First-principles data

r2SCAN meta-GGA run on amorphous 1:3:6 indium-gallium-zinc oxide, Ga atom (bonded to 4 O; 3.68 Å from the defect) at an O vacancy with one H 2.4 Å away (charge -1; as H on metal; the missing O was bonded to 2 In, 1 Ga and 1 Zn; the metals nearest to the vacant site are In at 1.7 Å, Ga at 1.9 Å, Zn at 2.3 Å, In at 2.6 Å and Zn at 3.4 Å) (remark: such values missed their lab check; a learned potential made the glass; it may ionize in a larger cell; metals trap two of the electrons, and in HSE06 such forms are almost never as stable as charge +1) finished: C_Q (e²qQ/h) of ⁷¹Ga = -14.2 MHz, EFG asymmetry parameter η = 0.77
r2SCAN meta-GGA run on a-InGaO (In:Ga = 2:1), Ga atom (neighbours O at 1.83, 1.86 and 1.91 Å; H at 1.53 Å; nearest metal In at 3.01 Å; 1.53 Å from the defect) at an O vacancy holding two H (charge 0; as two H on metals; the missing O was bonded to 2 In and 2 Ga; nearest metals In at 1.9 Å, Ga at 2.1 Å, In at 2.1 Å, Ga at 2.9 Å and Ga at 3.4 Å) (remark: such values missed their lab check; a learned potential made the glass; includes a lasting rearrangement of the glass) finished: C_Q (e²qQ/h) of ⁷¹Ga = 23.5 MHz, EFG asymmetry parameter η = 0.62
r2SCAN meta-GGA run on a-InGaO (In:Ga = 1:2), Ga atom (bonded to 4 O; 2.38 Å from the defect) at interstitial H (charge -1; as a hydroxyl; nearest metals Ga at 2.4 Å, Ga at 2.5 Å, Ga at 2.8 Å, In at 2.9 Å and In at 3.2 Å) (remark: such values missed their lab check; a learned potential made the glass; metals trap two of the electrons, and in HSE06 such forms are almost never as stable as charge +1; includes a lasting rearrangement of the glass) finished: C_Q (e²qQ/h) of ⁷¹Ga = 13.8 MHz, EFG asymmetry parameter η = 0.74
r2SCAN meta-GGA run on amorphous Ga2O3, Ga atom (bonded to 4 O at 1.86 to 1.92 Å), defect-free, quenched sample 7 (remark: such values missed their lab check; a learned potential made the glass) finished: C_Q (e²qQ/h) of ⁷¹Ga = 13.9 MHz, EFG asymmetry parameter η = 0.53
r2SCAN meta-GGA run on amorphous InGaZnO4 of low density (4.75 g/cm³), Ga atom (bonded to 4 O; 2.46 Å from the defect) at two interstitial H from a split H2 (charge 0; as one H on metal and a hydroxyl; the metals nearest to either H are Zn at 1.6 Å, Ga at 2.5 Å, Zn at 2.5 Å, Ga at 3.2 Å and In at 3.7 Å) (remark: such values missed their lab check; a learned potential made the glass) finished: C_Q (e²qQ/h) of ⁷¹Ga = 19.7 MHz, EFG asymmetry parameter η = 0.47
HSE06 on r2SCAN geometries run on amorphous 1:4:1 indium-gallium-zinc oxide, Ga atom (bonded to 4 O; 3.24 Å from the defect) at interstitial H (charge -1; as H on metal; nearest metals Ga at 1.6 Å, Zn at 1.8 Å, Ga at 2.8 Å, Ga at 2.9 Å and In at 3.1 Å) (remark: such values missed their lab check; a learned potential made the glass; usually not the lowest form at this charge; includes a lasting rearrangement of the glass; the sign means little, as η is near 1) finished: C_Q (e²qQ/h) of ⁷¹Ga = 13.3 MHz
r2SCAN meta-GGA run on amorphous Ga-Zn oxide (Ga:Zn = 2:1), Ga atom (bonded to 4 O at 1.83 to 1.87 Å) (the highest in coupling of 3 such), defect-free, quenched sample 6 (remark: such values missed their lab check; a learned potential made the glass) finished: C_Q (e²qQ/h) of ⁷¹Ga = 7.3 MHz, EFG asymmetry parameter η = 0.81
LAK on r2SCAN geometries run on a-GaZnO (Ga:Zn = 1:1), Ga atom (bonded to 4 O; 3.83 Å from the defect) at an O vacancy holding one H (charge -1; as H on metal; the missing O was bonded to 1 Ga and 2 Zn; nearest metals Zn at 1.5 Å, Zn at 2.1 Å, Ga at 2.7 Å, Ga at 2.9 Å and Ga at 3.4 Å) (remark: such values missed their lab check; a learned potential made the glass; metals trap two of the electrons) finished: C_Q (e²qQ/h) of ⁷¹Ga = 15.1 MHz